First-principles data

Crystal; Space group; Case; Method; Remark; Result
bare Ge(100) in the p(2×2) buckled-dimer reconstruction; -; Cl atom (bonded to Ge of the surface) of the adsorbed product of the step TiCl4 → TiCl3* + Cl*, areal coverage of 0.78 per square nanometer; r2SCAN on r2SCAN+rVV10 geometries; the product may have lower forms; "ground-state q_Bader(Cl) -0.56 e; Bader charge of Cl with the core hole (hole charge included) 0.07 e; number of electrons gained by the adsorbate on core-hole formation from Bader analysis, which overestimates the charge transfer 0.29"
cubic C1 Ti1; Fm-3m; Cl in an interstitial position, alternative low-energy site, Cl kicks out a host C atom and occupies its site, coordinated by 6 Ti and 5 C, 0.05 Å from the nearest ideal C position, with host C displaced off-lattice; r2SCAN meta-GGA; -; "Bader charge on Cl -0.85 e; chlorine atomic volume V from Bader partitioning 15.3 Å^3"
AlN(10-10), with one F on each top Al and one H on each top N; -; "Cl atom (bonded to Al of the surface; accepting an H bond from N) of reacted SiH2Cl2 (split into ClFH2Si (with F from the slab, with no bond to the surface) and Cl (on Al)), coverage 1.08 per nm²"; r2SCAN on r2SCAN+rVV10 geometries; other products may be lower; "ground-state q_Bader(Cl) -0.80 e; Bader charge of Cl with the core hole (hole charge included) 0.02 e; number of electrons gained by the adsorbate on core-hole formation from Bader analysis, which overestimates the charge transfer 0.16"
fluorinated m-HfO2(001) with 7.6 bridging F/nm²; -; "Cl atom (in Cl3Si; bonded to Si, and to Hf of the surface) of reacted SiCl4 (split into Cl3Si (on Hf and O) and Cl (on Hf)), areal coverage of 0.95 per square nanometer"; r2SCAN on r2SCAN+rVV10 geometries; "one of several forms of this termination; the surface is metastable, as it has a lower form; other products may be lower"; "ground-state q_Bader(Cl) -0.72 e; Bader charge of Cl with the core hole (hole charge included) 0.01 e; number of electrons gained by the adsorbate on core-hole formation from Bader analysis, which overestimates the charge transfer 0.16"
pristine Pd(111); -; "Cl atom (in Cl2Si; bonded to Si; one of 2 alike) of reacted SiH2Cl2 (split into Cl2Si (on Pd) and 2 × H (on Pd)), areal coverage of 0.95 per square nanometer"; r2SCAN on r2SCAN+rVV10 geometries; other products may be lower; "ground-state q_Bader(Cl) -0.72 e; Bader charge of Cl with the core hole (hole charge included) -0.06 e; number of electrons gained by the adsorbate on core-hole formation from Bader analysis, which overestimates the charge transfer 0.72; max–min spread in initial-state Cl 2p3/2 chemical shifts among like atoms 0.27 eV"